First-principles data

Crystal  Case  Functional  Remark  Result
an extra H atom in amorphous Cu50Zr50  in one cell, at the most stable site, with nearby atoms Zr 2.03, Zr 2.06, Zr 2.08, Zr 2.09 Å away, without zero-point energy  PBEsol on rescaled r2SCAN geometries  the same calculation in r2SCAN missed its lab check on diffusion barriers; a learned potential made the glass  absorption energy per atom at the most stable site relative to H2 gas -0.94 eV
an extra F atom in amorphous Ta36Si14N50  in one cell, at the most stable site, with nearby atoms Ta 2.07, Ta 2.09, N 2.49 Å away, without zero-point energy  PBEsol on rescaled r2SCAN geometries  not checked against measurements; a learned potential made the glass  absorption energy per atom at the most stable site relative to F2 gas -3.91 eV